DFT results

Compound, Symmetry, Case, Functional, Remark, Result
(11-20)-oriented SrCa2Zn2Si2 surface, R-3m, film thickness 6.3 Å, r2SCAN+SOC, -, density of states within about 0.2 eV of the Fermi level 0.506 states/eV per atom
(10-10)-oriented Zr8NO2 surface, P-3m1, film thickness 5.8 Å, r2SCAN+D3(BJ), -, density of states within about 0.2 eV of the Fermi level 0.992 states/eV per atom
calcium silicon nitride, Pna2_1, "germanium substitutional on nitrogen (GeN) (site 2 of 2), substitution level 1/16", TASK, -, net spin moment of the cell 1 μB; largest spin moment on one atom 0.358 μB
NbVCu2Ge4, P4mm, "Ta substituting for V, 1 in 4", vdW-DF3-opt1, doubtful: it includes the strain energy of another functional's geometry, substitution energy -0.18 eV
(100)-oriented BaRhIrSn2 surface, I-4m2, film thickness 8.9 Å, DFT (LDA), -, calculated band gap 0.00 eV
Al5P3As2, Cm, -, DFT-HSE06, -, calculated widest gap near the Fermi level 2.117 eV; calculated gap between filled and empty levels 2.117 eV
(11-20)-oriented LuAgSn surface, P6_3mc, film thickness 9.2 Å, DFT-r2SCAN, -, surface energy 1.22 J/m²
Ba2Mg4Sn3Sb, P-4m2, "neutral missing antimony atom (VSb), 40-atom host supercell", r2SCAN+SOC, -, density of states within about 0.4 eV of the Fermi level 0.213 states/eV per atom
Y4PdAg2Ga, R-3m, "indium substitutional on gallium (InGa), substitution level 1/4", DFT-PBEsol, -, substitution energy 0.17 eV
nickel(II) telluride, R3m, "selenium substitutional on tellurium (SeTe), substitution level 1/15", optB88-vdW, -, density of states within about 0.4 eV of the Fermi level 0.568 states/eV per atom
Ti3VGe4Si4, C2, "neutral hydrogen interstitial (H_i), 36-atom host supercell", DFT-HSE06, -, density of states within about 0.4 eV of the Fermi level 0.241 states/eV per atom
TaSn2S4Se2, C2/m, "neutral selenium self-interstitial (Se_i), 27-atom supercell, elemental reference states", HSE06+D3(BJ), doubtful: it includes the strain energy of another functional's geometry, defect formation energy 1.05 eV
Cs2AgPbCl6, I4/m, "neutral silver on the chlorine site (AgCl), 40-atom host supercell", DFT-r2SCAN, -, density of states within about 0.4 eV of the Fermi level 0.152 states/eV per atom
Pt5GaP, P4/mmm, "lead substitutional on gallium (PbGa), substitution level 1/4", r2SCAN+SOC, -, density of states within about 0.4 eV of the Fermi level 0.244 states/eV per atom
Ti4FePd3, P4/mmm, -, DFT-r2SCAN, -, volume 14.7 Å³ per atom
(10-10)-oriented YAuIn surface, P-62m, film thickness 13.2 Å, DFT-HSE06, -, density of states within about 0.2 eV of the Fermi level 0.485 states/eV per atom